r²SCAN gives the (110) surface of WAs (I41md) (4.7 Å film) a mean distance to the nearest neighbour of 2.522 Å, a distance between the film's outermost nuclei of 3.974 Å and a shortest distance between two atoms of 2.478 Å. r²SCAN predicts that the (001) surface of ZrBi (P213) (11.5 Å film) has a surface energy of 0.94 J/m². SevenNet-l3i5 (machine-learned potential) predicts that Ni replacing Cu (Ni_Cu) in monoclinic CuFeCoGe2 (P2/c, No. 13) (1 in 6) has a substitution energy of -0.35 eV. r²SCAN gives a neutral B vacancy in LaFeCoB2 (I-4m2) (25-atom cell, from the pure elements) a formation energy of 2.39 eV. MACE-MPA-0 (machine-learned potential) predicts that monoclinic La2Zn2AlIn (Cm, No. 8) has a bulk modulus of 55 GPa. PBEsol gives hexagonal Pd6Ge2S (10-10) (P-62m, No. 189) (6.0 Å film) a surface energy of 1.54 J/m². r²SCAN gives monoclinic InMnF3 (C2/m, No. 12) (remark: not the ground state; doubtful) a hole mass (harmonic mean over directions) of 2.160 m_e. MS-B86bl gives S replacing N (S_N) (site 1 of 2) in monoclinic Sc2Hf3NbN6 (C2/m, No. 12) (1 in 18) a density of states within about 0.4 eV of the Fermi level of 0.241 states/eV per atom. r²SCAN predicts that tetragonal ZrTiGe (I4/mmm, No. 139) has a lattice constant a of 3.812 Å, a lattice constant c of 14.94 Å, a density of 6.477 g/cm³, a mean distance to the nearest neighbour of 2.737 Å and a shortest distance between two atoms of 2.696 Å. MACE-MPA-0 (machine-learned potential) predicts that Ca2Ni (Cmcm) has a volume of 28.8 Å³ per atom. PBEsol predicts that trigonal Sr2Ni3 (10-10) (P-3m1, No. 164) (7.0 Å film) has a density of states within about 0.2 eV of the Fermi level of 1.121 states/eV per atom, a spin polarisation near the Fermi level of -40.55 % and a largest spin moment on one atom of 0.443 μB. HSE06 predicts that Hf replacing Bi (Hf_Bi) in a sheet of NiBi2F8 (1 in 6) (remark: not the ground state) has an ionization energy of 5.14 eV. PBEsol gives Mn replacing Fe (Mn_Fe) in cubic FeSi (Pm-3m, No. 221) (1 in 16) a substitution energy of -0.01 eV. r²SCAN predicts that rhombohedral Y2VIr3 (R-3m, No. 166) has a formation energy of -0.91 eV per atom. r²SCAN predicts that hexagonal TaFeB4 (11-20) (P6/mmm, No. 191) (9.3 Å film) has a mean distance to the nearest neighbour of 1.933 Å, a distance between the film's outermost nuclei of 7.711 Å and a shortest distance between two atoms of 1.749 Å. rMS-RPBEl predicts that Nb replacing vanadium (Nb_V) (6-fold site) in monoclinic V3Mo3B4 (C2, No. 5) (1 in 9) has a density of states within about 0.4 eV of the Fermi level of 0.426 states/eV per atom.